{"formula": "IrBa₂O₄", "sg": "No. 123", "xc": "vdW-DF-cx", "magnetic moment [μB per atom]": 0.00}
{"formula": "PdSrAs₂O₆", "sg": "No. 160", "xc": "GGA-PBEsol", "remark": "doubtful", "static dielectric constant": 7.7}